Relaxed structures from a DFT study of interstitial H near the interface of SiO2 on the polar faces of 4H-SiC (model 3)

They can include metastable forms and reference structures, such as a clean host or a free molecule. Learned potentials proposed many of the starting structures, and made any amorphous part.

A periodic cell (C91H9O62Si119, charge -1), relaxed in r2SCAN:
281
Lattice="11.0972 0 0 -0.4268 11.089 0 -0.2774 0.1456 26.3739" pbc="T T T"
C 4.121 4.5 0.595
C 3.268 7.491 0.58
C 0.042 0.047 0.727
C 8.029 0.791 0.653
C 5.017 1.526 0.67
C 1.955 2.186 0.742
C 10.128 3.022 0.7
C 7.136 3.774 0.654
C 1.151 5.227 0.736
C 6.31 6.715 0.749
C 5.5 9.647 0.652
C 9.295 5.963 0.788
C 0.327 8.178 0.795
C 8.514 8.983 0.799
C 2.418 10.412 0.836
Si 9.784 1.271 1.246
Si 3.711 2.751 1.226
Si 6.722 2.037 1.281
Si 0.72 3.501 1.325
Si 8.846 4.235 1.332
Si 5.852 4.986 1.296
Si 2.861 5.744 1.257
Si 8.031 7.205 1.338
Si 5.01 7.947 1.292
Si 7.171 10.173 1.342
Si 4.192 10.89 1.29
Si -0.11 6.46 1.368
Si 2.023 8.664 1.374
Si 10.222 9.453 1.422
Si 1.623 0.544 1.613
C 9.786 1.29 3.135
C 6.683 2.061 3.138
C 3.711 2.766 3.155
C 0.746 3.508 3.22
C 8.844 4.203 3.221
C 5.853 4.99 3.185
C 2.88 5.734 3.17
C 8.017 7.2 3.224
C 4.999 7.939 3.188
C 7.151 10.102 3.181
C 4.198 10.898 3.2
C -0.104 6.46 3.25
C 2.038 8.671 3.259
C 10.154 9.446 3.292
C 1.626 0.543 3.403
Si 5.428 3.263 3.794
Si 2.452 4.004 3.815
Si 10.545 4.727 3.849
Si 7.585 5.455 3.826
Si 4.579 6.22 3.819
Si 6.72 8.418 3.824
Si 3.749 9.187 3.849
Si 6.409 0.328 3.86
Si 3.362 1.04 3.871
Si 0.319 1.795 3.88
Si 8.412 2.397 3.852
Si 1.605 6.948 3.861
Si 9.72 7.712 3.869
Si 0.75 9.89 3.934
Si 8.8 10.728 3.882
H 8.015 0.8 4.435
C 5.44 3.258 5.708
C 2.46 4.002 5.726
C 7.576 5.477 5.731
C 4.585 6.218 5.723
C 6.72 8.427 5.732
C 6.285 0.29 5.763
C 3.327 1.046 5.767
C 0.32 1.788 5.774
C 8.441 2.533 5.761
C 10.572 4.741 5.752
C 1.61 6.951 5.76
C 9.719 7.693 5.768
C 3.739 9.173 5.753
C 0.762 9.901 5.815
C 8.879 10.637 5.784
Si 6.725 2.023 6.349
Si 5.866 4.983 6.337
Si 1.609 0.555 6.391
Si 9.71 1.286 6.383
Si 3.742 2.774 6.356
Si 0.754 3.513 6.373
Si 8.864 4.25 6.358
Si 2.886 5.721 6.365
Si -0.097 6.464 6.379
Si 8.005 7.202 6.357
Si 5.015 7.938 6.36
Si 2.042 8.671 6.399
Si 10.146 9.412 6.409
Si 7.156 10.15 6.368
Si 4.167 10.894 6.381
C 6.718 2.022 8.241
C 3.733 2.773 8.248
C 8.873 4.255 8.248
C 5.863 4.986 8.234
C 1.604 0.554 8.296
C 9.719 1.281 8.267
C 0.761 3.513 8.272
C 2.883 5.724 8.264
C -0.09 6.475 8.28
C 8.013 7.204 8.252
C 5.01 7.933 8.259
C 2.035 8.674 8.299
C 10.148 9.416 8.31
C 7.156 10.138 8.265
C 4.157 10.89 8.272
Si 7.156 3.755 8.835
Si 10.989 0.057 8.928
Si 8.008 0.782 8.861
Si 5.002 1.536 8.87
Si 2.04 2.282 8.912
Si 10.146 3.005 8.874
Si 4.153 4.489 8.882
Si 1.18 5.238 8.907
Si 9.299 5.982 8.881
Si 6.308 6.713 8.864
Si 3.307 7.439 8.916
Si 0.331 8.195 8.944
Si 8.444 8.915 8.918
Si 5.443 9.658 8.883
Si 2.455 10.402 8.915
C 8.001 0.77 10.74
C 7.16 3.756 10.705
C 6.316 6.715 10.75
C -0.115 0.065 10.847
C 4.992 1.535 10.761
C 2.043 2.289 10.829
C 10.147 2.994 10.76
C 4.145 4.49 10.783
C 1.175 5.242 10.815
C 9.317 5.986 10.773
C 3.298 7.434 10.835
C 8.454 8.906 10.84
C 5.44 9.65 10.774
C 2.452 10.406 10.816
C 0.336 8.209 10.872
Si 6.72 2.023 11.285
Si 8.878 4.248 11.312
Si 5.873 4.986 11.309
Si 1.605 0.56 11.441
Si 9.665 1.294 11.427
Si 0.738 3.516 11.412
Si 8.022 7.161 11.438
Si 5.022 7.92 11.392
Si 7.153 10.139 11.389
Si 4.168 10.892 11.392
Si 3.758 2.78 11.466
Si 2.871 5.703 11.473
Si -0.087 6.479 11.465
Si 2.048 8.697 11.493
Si 10.148 9.438 11.516
C 6.715 2.002 13.099
C 8.904 4.259 13.138
C 5.855 4.991 13.129
C 1.606 0.593 13.329
C 0.709 3.522 13.298
C 5.027 7.887 13.271
C 7.138 10.115 13.269
C 4.188 10.887 13.281
C 9.612 1.304 13.359
C 2.864 5.681 13.441
C -0.063 6.491 13.39
C 8.026 7.115 13.371
C 2.08 8.726 13.436
C 3.791 2.787 13.454
C 10.153 9.464 13.487
Si 6.321 0.338 13.776
Si 0.238 1.799 13.846
Si 6.739 8.357 13.85
Si 3.36 1.03 13.921
Si 8.283 2.658 13.864
Si 5.646 3.305 13.895
Si 10.513 4.763 13.888
Si 7.535 5.271 13.887
Si 4.631 6.145 13.865
Si 2.388 3.919 14.046
Si 1.65 6.999 14.039
Si 9.715 7.687 14.022
Si 3.853 9.166 13.968
Si 8.777 10.666 14.003
Si 0.805 9.997 14.072
C 7.163 3.734 15.116
O 6.439 0.556 15.396
O 3.422 0.852 15.547
O 0.092 1.867 15.462
O 10.214 4.828 15.523
O 4.849 5.948 15.48
H 9.702 7.652 15.506
O 6.702 8.258 15.479
O 4.221 9.147 15.606
O 8.454 10.682 15.642
O 2.049 3.642 15.685
O 1.773 7.194 15.681
O 1.013 10.247 15.723
H 7.17 3.727 16.201
Si 1.013 2.649 16.527
Si 5.545 8.749 16.5
Si 7.104 11.106 16.457
Si 2.4 0.171 16.598
Si 10.513 4.881 17.107
Si 4.71 6.048 17.076
Si 1.865 6.752 17.233
O 1.705 1.449 17.347
O 6.295 9.954 17.289
O 7.905 1.205 17.468
O 0 3.427 17.522
O 0.592 5.867 17.514
O 3.178 5.868 17.502
O 5.208 7.534 17.516
O 5.516 4.859 17.794
O 2.731 10.533 17.812
O 9.32 5.494 18.021
O 1.832 7.854 18.418
Si 7.606 1.667 18.965
O 7.048 3.183 19.015
Si 5.73 4.101 19.203
Si 9.633 6.263 19.444
O 10.512 7.646 19.425
Si 2.589 10.529 19.425
O 4.475 3.165 19.62
O 6.529 0.684 19.69
Si 0.915 8.217 19.719
O 9.002 1.601 19.782
O 1.163 9.829 19.833
O 3.842 9.614 19.915
O 8.183 6.666 20.014
O 3.071 0.936 20.061
O 5.975 5.221 20.338
O 10.437 5.159 20.337
O 5.893 7.875 20.502
Si 3.851 2.179 20.759
Si 6.775 6.552 20.79
Si 4.785 8.931 21.039
O 1.364 7.621 21.166
Si 6.283 0.602 21.305
Si 9.061 1.686 21.392
O 5.029 1.545 21.675
O 2.92 3.052 21.74
O 9.423 3.187 21.822
Si 10.365 4.494 21.81
O 5.586 10.159 21.751
O 10.131 0.651 22
O 7.607 1.24 21.979
O 3.821 8.118 22.035
O 2.794 5.696 22.084
Si 2.472 7.273 22.301
O 0.699 4.141 22.443
O 7.101 6.382 22.366
Si 2.302 4.252 22.627
O 9.647 5.584 22.736
O 8.743 9.631 23.242
Si 8.261 5.993 23.418
Si 9.504 11.051 23.447
O 2.01 7.603 23.851
O -0.122 11.017 24.106
O 2.721 4.181 24.2
O 8.664 7.272 24.293
O 9.021 0.835 24.444
Si 8.06 8.738 24.414
O 7.802 4.879 24.459
O 6.454 8.62 24.509
O 7.121 2.425 24.645
O 5.295 4.166 24.587
O 5.961 11.099 24.64
O 4.063 6.411 24.742
O 3.961 9.108 24.657
Si 3.925 4.829 25.108
Si 3.162 7.74 25.052
Si 7.585 0.993 25.183
Si 6.767 3.88 25.185
Si 5.38 9.676 25.182
Si 0.831 0.381 25.561
O 1.367 1.959 25.692
O 8.567 9.424 25.772
O 1.758 10.541 25.777
H 4.722 1.639 25.946
H 9.882 3.221 25.977
H 0.816 5.372 26.011
H 6.054 6.861 26.028
H 9.057 6.113 26.074
H 0.042 8.34 26.071

A periodic cell (C91H9O62Si119, charge -1), relaxed in r2SCAN:
281
Lattice="11.0972 0 0 -0.4268 11.089 0 -0.2774 0.1456 26.3739" pbc="T T T"
C 8.034 0.747 0.626
C 7.105 3.803 0.626
C 4.119 4.501 0.598
C 3.275 7.489 0.585
C 0.041 0.057 0.743
C 5.071 1.54 0.715
C 10.178 3.022 0.67
C 1.16 5.228 0.743
C 5.507 9.648 0.666
C 1.98 2.185 0.752
C 9.292 5.941 0.795
C 6.31 6.722 0.758
C 0.334 8.171 0.791
C 8.517 8.972 0.82
C 2.424 10.413 0.836
Si 3.74 2.746 1.231
Si 9.748 1.295 1.264
Si 6.835 2.059 1.346
Si 0.74 3.499 1.324
Si 8.836 4.174 1.328
Si 5.849 4.99 1.288
Si 2.866 5.742 1.26
Si 8.038 7.19 1.337
Si 5.014 7.95 1.294
Si 4.202 10.905 1.273
Si -0.116 6.449 1.361
Si 2.029 8.663 1.368
Si 10.233 9.453 1.4
Si 7.178 10.181 1.351
Si 1.626 0.547 1.614
H 8.396 2.521 1.948
C 9.761 1.251 3.207
C 6.672 2.009 3.242
C 3.716 2.766 3.165
C 0.744 3.5 3.225
C 8.867 4.286 3.238
C 5.86 4.981 3.189
C 2.886 5.732 3.175
C -0.091 6.463 3.249
C 8.015 7.224 3.227
C 5.01 7.944 3.194
C 7.165 10.169 3.233
C 4.167 10.883 3.195
C 2.041 8.666 3.258
C 10.181 9.421 3.281
C 1.623 0.542 3.407
Si 8.434 2.513 3.73
Si 6.292 0.299 3.849
Si 5.427 3.255 3.823
Si 2.454 4.001 3.818
Si 7.58 5.484 3.834
Si 4.588 6.215 3.822
Si 6.727 8.44 3.837
Si 3.35 1.049 3.876
Si 0.315 1.789 3.9
Si 10.564 4.745 3.858
Si 1.611 6.946 3.862
Si 9.728 7.695 3.87
Si 3.742 9.171 3.852
Si 0.769 9.888 3.937
Si 8.886 10.652 3.865
C 6.302 0.288 5.748
C 8.441 2.512 5.708
C 5.44 3.263 5.728
C 2.463 4.002 5.731
C 7.575 5.478 5.738
C 4.587 6.219 5.727
C 6.723 8.428 5.74
C 3.333 1.046 5.771
C 0.326 1.789 5.786
C 10.578 4.741 5.758
C 1.613 6.952 5.762
C 9.721 7.694 5.769
C 3.741 9.174 5.755
C 0.763 9.902 5.816
C 8.869 10.645 5.765
Si 6.737 2.026 6.331
Si 8.862 4.232 6.338
Si 5.867 4.986 6.347
Si 1.613 0.555 6.398
Si 9.706 1.293 6.365
Si 3.744 2.776 6.365
Si 0.76 3.515 6.38
Si 2.889 5.721 6.368
Si -0.094 6.463 6.384
Si 8.008 7.199 6.362
Si 5.016 7.937 6.364
Si 2.043 8.67 6.404
Si 10.143 9.416 6.405
Si 7.158 10.148 6.367
Si 4.175 10.895 6.38
C 6.723 2.019 8.23
C 8.873 4.247 8.236
C 5.864 4.987 8.241
C 1.608 0.554 8.3
C 9.718 1.28 8.256
C 3.734 2.772 8.254
C 0.764 3.513 8.277
C 2.885 5.724 8.268
C -0.088 6.476 8.282
C 8.015 7.203 8.254
C 5.012 7.934 8.261
C 2.037 8.675 8.3
C 10.147 9.419 8.304
C 7.159 10.139 8.262
C 4.164 10.891 8.268
Si 7.159 3.752 8.831
Si 10.989 0.059 8.925
Si 8.01 0.784 8.858
Si 5.008 1.537 8.868
Si 2.042 2.283 8.917
Si 10.146 3.003 8.87
Si 4.155 4.489 8.886
Si 1.182 5.239 8.911
Si 9.3 5.977 8.877
Si 6.31 6.712 8.868
Si 3.309 7.438 8.92
Si 0.331 8.196 8.943
Si 8.445 8.915 8.918
Si 5.447 9.658 8.883
Si 2.459 10.402 8.916
C 8.003 0.77 10.737
C 7.161 3.755 10.702
C -0.114 0.065 10.844
C 4.995 1.535 10.759
C 2.045 2.288 10.832
C 10.148 2.993 10.756
C 4.146 4.49 10.786
C 1.176 5.242 10.817
C 9.318 5.983 10.769
C 6.318 6.716 10.752
C 3.299 7.434 10.837
C 8.456 8.906 10.839
C 5.443 9.65 10.774
C 2.455 10.406 10.816
C 0.337 8.211 10.87
Si 6.723 2.022 11.284
Si 8.88 4.247 11.311
Si 5.875 4.986 11.309
Si 1.606 0.56 11.441
Si 9.667 1.293 11.425
Si 0.739 3.516 11.412
Si 8.024 7.16 11.438
Si 5.024 7.92 11.394
Si 7.155 10.139 11.389
Si 4.171 10.892 11.392
Si 3.761 2.78 11.467
Si 2.872 5.703 11.476
Si -0.087 6.479 11.464
Si 2.05 8.698 11.494
Si 10.149 9.439 11.516
C 6.716 2.002 13.099
C 8.906 4.258 13.137
C 5.857 4.991 13.129
C 1.607 0.593 13.328
C 0.71 3.522 13.297
C 5.028 7.886 13.272
C 7.14 10.115 13.268
C 4.19 10.887 13.28
C 9.613 1.304 13.357
C 2.866 5.681 13.443
C -0.062 6.492 13.389
C 8.028 7.115 13.37
C 2.081 8.726 13.436
C 3.792 2.786 13.455
C 10.154 9.465 13.486
Si 6.322 0.338 13.775
Si 0.239 1.799 13.845
Si 6.741 8.357 13.85
Si 3.361 1.029 13.922
Si 8.285 2.658 13.864
Si 5.648 3.305 13.895
Si 10.514 4.763 13.888
Si 7.537 5.27 13.886
Si 4.633 6.144 13.868
Si 2.389 3.919 14.046
Si 1.65 7 14.041
Si 9.716 7.688 14.022
Si 3.854 9.166 13.969
Si 8.777 10.666 14.004
Si 0.806 9.998 14.073
C 7.165 3.733 15.116
O 6.438 0.556 15.395
O 3.422 0.851 15.548
O 0.091 1.868 15.461
O 10.214 4.83 15.521
O 4.854 5.945 15.482
H 9.703 7.654 15.506
O 6.703 8.258 15.478
O 4.222 9.147 15.606
O 8.454 10.685 15.642
O 2.048 3.642 15.685
O 1.77 7.198 15.682
O 1.013 10.247 15.723
H 7.172 3.726 16.201
Si 1.011 2.65 16.527
Si 5.546 8.748 16.501
Si 7.103 11.107 16.458
Si 2.399 0.172 16.599
Si 10.512 4.883 17.106
Si 4.711 6.046 17.078
Si 1.864 6.755 17.235
O 1.703 1.45 17.346
O 6.296 9.954 17.288
O 7.899 1.208 17.468
O -0.003 3.428 17.52
O 0.592 5.867 17.513
O 3.177 5.87 17.498
O 5.209 7.534 17.515
O 5.513 4.858 17.801
O 2.727 10.535 17.815
O 9.317 5.499 18.015
O 1.831 7.854 18.421
Si 7.6 1.664 18.968
O 7.043 3.181 19.02
Si 5.727 4.101 19.212
Si 9.625 6.267 19.441
O 10.511 7.645 19.425
Si 2.58 10.535 19.429
O 4.47 3.171 19.631
O 6.52 0.682 19.689
Si 0.913 8.219 19.722
O 8.997 1.592 19.781
O 1.154 9.833 19.831
O 3.83 9.619 19.921
O 8.173 6.679 19.997
O 3.061 0.942 20.063
O 5.979 5.223 20.344
O 10.418 5.16 20.337
O 5.878 7.878 20.484
Si 3.845 2.182 20.768
Si 6.77 6.564 20.782
Si 4.778 8.931 21.038
O 1.362 7.628 21.17
Si 6.277 0.598 21.306
Si 9.058 1.676 21.392
O 5.022 1.539 21.677
O 5.585 10.154 21.749
O 2.917 3.052 21.755
O 9.417 3.178 21.819
Si 10.35 4.49 21.809
O 10.128 0.639 21.997
O 7.603 1.234 21.976
O 3.821 8.115 22.038
O 2.786 5.695 22.083
Si 2.47 7.272 22.304
O 0.688 4.141 22.432
O 7.102 6.418 22.358
Si 2.288 4.254 22.631
O 9.628 5.572 22.741
O 8.759 9.619 23.256
Si 8.244 5.997 23.418
Si 9.504 11.049 23.45
O 2.015 7.6 23.856
O -0.123 11.031 24.114
O 2.683 4.197 24.21
O 8.666 7.265 24.302
O 9.008 0.83 24.432
O 7.746 4.887 24.439
Si 8.069 8.733 24.428
O 6.462 8.621 24.52
O 7.117 2.422 24.642
O 5.252 4.123 24.561
O 5.94 11.099 24.627
O 4.068 6.402 24.746
O 3.968 9.102 24.67
Si 3.91 4.819 25.108
Si 3.169 7.732 25.056
Si 7.572 0.985 25.174
Si 6.73 3.873 25.173
Si 5.386 9.676 25.188
Si 0.829 0.387 25.572
O 1.39 1.956 25.703
O 8.566 9.418 25.791
O 1.752 10.535 25.781
H 4.797 1.671 25.989
H 9.98 3.209 25.951
H 0.826 5.365 26.018
H 6.055 6.862 26.037
H 9.052 6.104 26.079
H 0.055 8.331 26.067

A periodic cell (C91H9O62Si119, charge +1), relaxed in r2SCAN:
281
Lattice="11.0972 0 0 -0.4268 11.089 0 -0.2774 0.1456 26.3739" pbc="T T T"
C 8.021 0.782 0.648
C 4.118 4.498 0.591
C 3.266 7.485 0.57
C 5.475 9.64 0.629
C 0.033 0.051 0.732
C 5.019 1.528 0.681
C 1.952 2.184 0.739
C 10.123 3.008 0.72
C 7.13 3.763 0.664
C 1.15 5.22 0.731
C 6.308 6.709 0.741
C 9.295 5.961 0.78
C 0.326 8.17 0.778
C 8.503 8.974 0.795
C 2.403 10.409 0.826
Si 9.772 1.256 1.245
Si 3.708 2.758 1.22
Si 2.862 5.741 1.248
Si 6.724 2.031 1.287
Si 0.722 3.499 1.321
Si 8.842 4.239 1.308
Si 5.843 4.981 1.287
Si 8.026 7.196 1.319
Si 5.002 7.937 1.27
Si 7.134 10.159 1.256
Si 4.171 10.89 1.256
Si -0.108 6.452 1.354
Si 2.024 8.655 1.357
Si 10.225 9.446 1.377
Si 1.618 0.546 1.604
H 8.11 0.061 2.994
C 9.731 1.268 3.197
C 6.719 2.021 3.188
C 3.719 2.767 3.153
C 0.747 3.504 3.217
C 8.853 4.237 3.206
C 5.86 4.989 3.18
C 2.89 5.741 3.164
C -0.095 6.456 3.24
C 8.024 7.229 3.212
C 5.029 7.968 3.178
C 2.044 8.662 3.247
C 7.113 10.208 3.176
C 4.137 10.893 3.18
C 10.198 9.408 3.267
C 1.605 0.545 3.397
Si 8.432 2.519 3.844
Si 5.43 3.269 3.812
Si 2.462 4.011 3.821
Si 7.575 5.477 3.831
Si 4.59 6.225 3.823
Si 6.212 0.332 3.862
Si 3.327 1.061 3.879
Si 0.324 1.808 3.905
Si 10.566 4.737 3.856
Si 1.613 6.942 3.866
Si 9.737 7.682 3.878
Si 6.738 8.415 3.85
Si 3.74 9.172 3.855
Si 0.794 9.883 3.942
Si 9.044 10.65 3.953
C 6.295 0.299 5.736
C 8.437 2.515 5.734
C 5.443 3.262 5.711
C 2.465 4.006 5.724
C 10.574 4.741 5.748
C 7.58 5.482 5.725
C 4.591 6.225 5.718
C 6.73 8.441 5.725
C 3.741 9.178 5.748
C 3.328 1.05 5.764
C 0.323 1.793 5.781
C 1.614 6.953 5.757
C 9.725 7.696 5.765
C 0.765 9.903 5.813
C 8.88 10.648 5.782
Si 5.867 4.99 6.349
Si 1.613 0.557 6.411
Si 9.72 1.304 6.399
Si 6.721 2.032 6.356
Si 3.742 2.78 6.37
Si 0.763 3.521 6.389
Si 8.866 4.25 6.361
Si 2.891 5.725 6.375
Si -0.089 6.463 6.393
Si 8.015 7.202 6.371
Si 5.014 7.941 6.37
Si 2.045 8.668 6.414
Si 10.161 9.402 6.434
Si 7.151 10.154 6.376
Si 4.163 10.896 6.391
C 6.721 2.022 8.23
C 3.736 2.776 8.248
C 8.873 4.252 8.237
C 5.865 4.989 8.231
C 8.016 7.208 8.248
C 1.607 0.557 8.297
C 9.719 1.284 8.262
C 0.765 3.517 8.273
C 2.887 5.728 8.263
C -0.087 6.477 8.278
C 5.015 7.938 8.253
C 2.039 8.677 8.298
C 10.15 9.421 8.309
C 7.16 10.146 8.253
C 4.163 10.895 8.264
Si 7.157 3.758 8.841
Si 10.993 0.061 8.941
Si 8.009 0.788 8.87
Si 5.004 1.541 8.879
Si 2.043 2.287 8.926
Si 10.15 3.01 8.884
Si 4.155 4.492 8.893
Si 1.185 5.242 8.919
Si 9.302 5.983 8.888
Si 6.31 6.715 8.873
Si 3.311 7.441 8.927
Si 8.445 8.918 8.928
Si 5.446 9.661 8.89
Si 2.459 10.404 8.925
Si 0.335 8.195 8.957
C 8.003 0.773 10.737
C 7.161 3.758 10.7
C 6.318 6.718 10.748
C -0.114 0.068 10.845
C 4.994 1.538 10.758
C 2.045 2.292 10.829
C 10.149 2.997 10.757
C 4.147 4.493 10.783
C 1.177 5.245 10.815
C 9.318 5.987 10.769
C 3.3 7.437 10.833
C 8.455 8.909 10.836
C 5.444 9.653 10.77
C 2.455 10.41 10.814
C 0.338 8.213 10.87
Si 6.721 2.026 11.293
Si 8.879 4.25 11.319
Si 5.874 4.989 11.316
Si 1.607 0.564 11.449
Si 9.667 1.297 11.437
Si 0.74 3.52 11.421
Si 8.023 7.162 11.446
Si 5.024 7.922 11.4
Si 7.154 10.142 11.397
Si 4.172 10.895 11.399
Si 3.761 2.784 11.477
Si 2.873 5.706 11.484
Si -0.086 6.481 11.474
Si 2.051 8.701 11.502
Si 10.15 9.441 11.526
C 6.716 2.004 13.1
C 8.905 4.261 13.138
C 5.857 4.994 13.13
C 1.607 0.596 13.328
C 0.709 3.525 13.298
C 5.028 7.889 13.27
C 7.14 10.117 13.268
C 4.19 10.89 13.279
C 9.613 1.306 13.358
C 2.866 5.684 13.44
C -0.063 6.493 13.39
C 8.027 7.118 13.37
C 2.081 8.729 13.433
C 3.792 2.789 13.453
C 10.155 9.467 13.485
Si 6.323 0.34 13.781
Si 3.361 1.031 13.927
Si 0.24 1.802 13.852
Si 8.284 2.661 13.87
Si 5.648 3.308 13.9
Si 10.512 4.765 13.896
Si 7.536 5.272 13.892
Si 4.633 6.147 13.873
Si 6.739 8.359 13.856
Si 1.651 7.003 14.043
Si 9.716 7.69 14.027
Si 3.854 9.168 13.973
Si 8.778 10.668 14.009
Si 2.388 3.922 14.052
Si 0.807 10 14.077
C 7.164 3.736 15.118
O 6.442 0.559 15.395
O 3.424 0.85 15.548
O 0.092 1.872 15.463
O 10.203 4.827 15.523
O 4.852 5.945 15.483
H 9.702 7.658 15.509
O 6.7 8.257 15.48
O 4.222 9.151 15.604
O 8.454 10.683 15.641
O 2.049 3.644 15.683
O 1.775 7.204 15.677
O 1.014 10.25 15.721
H 7.17 3.73 16.203
Si 1.014 2.653 16.533
Si 5.543 8.75 16.506
Si 7.105 11.106 16.462
Si 2.401 0.172 16.603
Si 10.505 4.884 17.11
Si 4.704 6.048 17.082
Si 1.86 6.757 17.233
O 1.707 1.451 17.347
O 6.294 9.956 17.29
O 7.905 1.209 17.466
O 0.002 3.434 17.523
O 0.577 5.883 17.5
O 3.168 5.866 17.493
O 5.199 7.537 17.517
O 5.509 4.865 17.806
O 2.728 10.53 17.816
O 9.311 5.488 18.028
O 1.828 7.856 18.418
Si 7.599 1.668 18.962
O 7.032 3.178 19.02
Si 5.719 4.1 19.213
Si 9.622 6.266 19.446
O 10.503 7.646 19.423
Si 2.582 10.527 19.429
O 4.461 3.171 19.631
O 6.534 0.672 19.692
Si 0.904 8.219 19.712
O 8.996 1.613 19.781
O 1.155 9.828 19.839
O 3.834 9.61 19.921
O 8.176 6.67 20.022
O 3.069 0.93 20.071
O 5.974 5.213 20.357
O 10.421 5.168 20.354
O 5.881 7.869 20.513
Si 3.85 2.173 20.764
Si 6.768 6.55 20.791
Si 4.775 8.928 21.042
O 1.351 7.613 21.162
Si 6.281 0.592 21.302
Si 9.051 1.693 21.385
O 5.036 1.544 21.678
O 2.923 3.035 21.765
O 9.4 3.19 21.84
Si 10.354 4.49 21.816
O 5.575 10.153 21.765
O 10.137 0.668 21.995
O 7.612 1.216 21.991
O 3.811 8.116 22.048
O 2.791 5.686 22.088
Si 2.462 7.263 22.282
O 0.688 4.128 22.447
O 7.103 6.391 22.377
Si 2.29 4.242 22.618
O 9.651 5.567 22.777
O 8.739 9.637 23.24
Si 8.26 5.999 23.421
Si 9.504 11.057 23.423
O 2.002 7.58 23.849
O -0.128 11.011 24.103
O 2.699 4.187 24.208
O 8.666 7.277 24.311
Si 8.06 8.74 24.399
O 9.035 0.824 24.46
O 7.777 4.917 24.499
O 6.451 8.625 24.508
O 7.145 2.437 24.648
O 5.279 4.134 24.6
O 5.949 11.112 24.645
O 3.941 9.111 24.651
O 4.082 6.408 24.752
Si 3.157 7.727 25.023
Si 3.913 4.824 25.091
Si 5.365 9.677 25.14
Si 7.59 0.996 25.156
Si 6.759 3.885 25.179
Si 0.822 0.391 25.543
O 1.359 1.964 25.694
O 8.551 9.434 25.775
O 1.74 10.543 25.777
H 4.749 1.661 25.956
H 9.878 3.178 25.995
H 0.821 5.36 26.005
H 6.052 6.851 26.02
H 9.053 6.121 26.065
H 0.051 8.324 26.053
